DFT results

Task: estimate the DFT (PBEsol) result for Cr₄Ru in I4/m.
Answer: cell volume per atom 11.7 Å³/atom

Q: What does DFT-LDA give for Li2H6PtO6 in P-3?
A: The cell volume per atom is 6.6 Å³/atom.